## Li2BeF4 (space group R-3)
DFT-r2SCAN results
average on-site force constant of Li: 86 N/m
average on-site force constant of Be: 303 N/m
average on-site force constant of F: 144 N/m

## Nb₃Sb(PO₄)₆ (space group #146)
DFT-r2SCAN results
remark: signs depend on the cell's orientation
r33^ion: -2.35 pm/V
r22^ion: 0.15 pm/V
r41^ion: -1.04 pm/V
r11^ion: 0.59 pm/V
r13^ion: -0.92 pm/V
r51^ion: -0.64 pm/V

## BaNbSbO₆ (space group #163)
DFT-r2SCAN results
upper limit of the phonon spectrum: 724 cm^-1
mean phonon frequency: 353 cm^-1
Debye temperature θ_D from the average phonon frequency: 678 K
max. phononic bandgap width: 76 cm^-1
zero-point energy: 65.7 meV per atom
isochoric specific heat capacity (298 K): 0.381 kJ/(kg K)

## ScAu4 (space group I4/m)
DFT-r2SCAN results
phonon contribution to the Helmholtz free energy (T = 50 K): 19 meV per atom
phonon contribution to the Helmholtz free energy (T = 100 K): 12 meV per atom
phonon contribution to the Helmholtz free energy (T = 200 K): -16 meV per atom
phonon contribution to the Helmholtz free energy (T = 298 K): -56 meV per atom
phonon contribution to the Helmholtz free energy (T = 600 K): -224 meV per atom
phonon contribution to the Helmholtz free energy (T = 1000 K): -505 meV per atom

## ScHfN₂ (space group #123)
PBEsol + spin-orbit coupling results
superconducting gap parameter Δ: 0.075 meV
London penetration depth λ_L: 34 nm
coherence length ξ: 2000 nm
electronic specific heat coefficient γ including electron-phonon enhancement: 2.7 mJ/(K² mol of formula units)
total DOS at the Fermi level (both spins): 0.21 per eV per atom
ω_p: 6.8 eV

## Sr2PdO4 (space group Pbam)
DFT-HSE06 results
ε_inf: 5.22
refractive index (RI): 2.29
birefringence Δn: 0.624
R (below E_g): 0.153
electronic polarizability α_e: 13.9 Å³ per formula unit

## Ca4Ta2O9 (space group P-3c1)
DFT-r2SCAN results
upper limit of the phonon spectrum: 776 cm^-1
mean phonon frequency: 345 cm^-1
Debye temperature θ_D from the average phonon frequency: 663 K
max. phononic bandgap width: 0 cm^-1
zero-point energy: 64.2 meV per atom
isochoric specific heat capacity (298 K): 0.437 kJ/(kg K)

## CuCo2(PO4)2 (space group P-1), at 300 K
r2SCAN+U results
50% quantile of the κ_L-weighted phonon frequency distribution: 64 cm^-1
90% quantile of the κ_L-weighted phonon frequency distribution: 160 cm^-1

## Ho₂O₂(SO₄) (space group #15), conduction electrons
DFT-HSE06 results
peak τ-scaled power factor σS²/τ at room temperature: 5.1 ×10¹⁰ W/(m K² s)
peak τ-scaled power factor σS²/τ at 600 K: 14 ×10¹⁰ W/(m K² s)
peak τ-scaled power factor σS²/τ at 900 K: 22 ×10¹⁰ W/(m K² s)

## Cs₂GeS₄ (space group #12)
r2SCAN+rVV10 results
average on-site force constant of Cs: 28 N/m
average on-site force constant of Ge: 274 N/m
average on-site force constant of S: 130 N/m

## AgInW₂O₈ (space group #13)
DFT-r2SCAN results
static dielectric constant κ: 13.7

## monoclinic Cu₂SiS₃, hole-type charge carriers
HSE06 + spin-orbit coupling results
S at carrier concentration 1e+18 cm⁻³ and T = 300 K: 491 μV K⁻¹
S at carrier concentration 1e+19 cm⁻³ and T = 300 K: 296 μV K⁻¹
S at carrier concentration 1e+20 cm⁻³ and T = 300 K: 126 μV K⁻¹
S at carrier concentration 1e+21 cm⁻³ and T = 300 K: 58 μV K⁻¹

## Sr2LaRhO6 (space group P21/c)
PBEsol+U results
remark: without LO-TO splitting
highest Γ-point phonon frequency: 678 cm^-1

## loellingite FeAs₂
DFT-r2SCAN results
static dielectric constant κ: 35.2

## Ga₂GeS (space group #122)
DFT-r2SCAN results
upper limit of the phonon spectrum: 313 cm^-1
highest zone-center longitudinal optical phonon frequency: 313 cm^-1
mean phonon frequency: 189 cm^-1
Debye temperature θ_D from the average phonon frequency: 362 K
max. phononic bandgap width: 0 cm^-1
zero-point energy: 35.1 meV per atom

## beta-PtO₂, 300 K
DFT-r2SCAN results
Λ_median of heat-carrying phonons: 150 nm
median speed of heat-carrying phonons: 3.4 km/s
median phonon lifetime (heat-carrying modes): 47 ps